DFT results

trigonal RbMgCrF₆ (P312) by TASK → net magnetization 0.3 Bohr magnetons per atom
trigonal Co₃Si₂Ge (P-3m1) by HSE12 → net magnetization 0.5 Bohr magnetons per atom
triclinic Fe₆Pd₃PtNi₄ (P1) by HSE03 (remark: doubtful: the cells may be in different spin or electronic states, so their differences needn't come from the stated change) → net magnetization 1.7 Bohr magnetons per atom
hexagonal RhCo₃ (P6₃/mmc), (0001)-oriented surface, 8.1 Å film by MS-PBEl → net magnetization 1.6 Bohr magnetons per atom
UCu2P2 (P-3m1) by r2SCAN → net magnetization 0.4 Bohr magnetons per atom
rhombohedral Cr₃W₃Pt₂ (R32) by PBEsol → net magnetization 0.3 Bohr magnetons per atom
Ce₂S₃, (001) thin film, about 8 Å thick, with Te for the outermost S by PBEsol+SOC → net magnetization 0.3 Bohr magnetons per atom
hexagonal FrMnBr₃ (P6₃/mmc), (10-10)-oriented surface, 6.6 Å film by r2SCAN+rVV10 (remark: not the ground state) → net magnetization 1.0 Bohr magnetons per atom
hexagonal Co₃Ag (P-6m2), (11-20)-oriented surface, 7.7 Å film by r2SCAN → net magnetization 1.4 Bohr magnetons per atom
Rb4RhO4 (C2/m) by LDA (remark: doubtful: the run may have ended in a false, metastable or unconverged electronic or spin state) → net magnetization 0.0 Bohr magnetons per atom
CsRbCdNiF6 (F-43m) by r2SCAN (remark: not the ground state) → net magnetization 0.2 Bohr magnetons per atom
β-U₂N₃ by LDA → net magnetization 0.6 Bohr magnetons per atom